DFT results

- ScNbN2Cl2 (P-6m2): rSCAN average volume per atom 17.4 Å³ per atom
- MnCuCd2 (P4/mmm), +1.2% biaxial strain in the (001) plane: PBE (remark: doubtful) strain energy per atom 0.233 meV atom⁻¹
- Co3PtNi3 (R3m), +1% uniaxial strain along [0001]: EAM (force field) strain energy per atom 0.824 meV atom⁻¹, σ (uniaxial, tension positive) 2.291 GPa
- CrMoC2 (R-3m), -2% biaxial strain in the (0001) plane: LDA net spin moment 0.43 μB/atom
- YScB2O6 (R-3), +1% biaxial strain in the (0001) plane: HSE03 calculated band gap 6.22 eV
- HfV3O8 (Pmm2): vdW-DF-cx electronic density of states near the Fermi level (within about 0.4 eV) 0.421 states/eV per atom, DOS spin polarization near EF 96.19 %, highest spin magnetic moment among all atomic sites 1.220 Bohr magnetons
- CoAgAl2 (P4/mmm): PBE net spin moment 0.14 μB/atom
- silver indium sulfide (P3m1), on the lattice of AgInSe2: PBE+D3(BJ) calculated band gap 0.00 eV [experiment: unstrained AgInS2 (chalcopyrite, I-42d): band gap 1.88 eV (300 K, direct)]